DFT results

Q: What does r2SCAN with HSE06 band edges give for V on H-terminated diamond(001) (remark: this method failed its lab check)?
A: The electron barrier is 4.91 eV and the hole barrier is 0.39 eV.

Q: What does r2SCAN+rVV10 give for Fddd TiSi2(010) on Pnnm In4Se3(010)?
A: The shortest distance across is 2.60 Å and the interface dipole is 0.19 eV.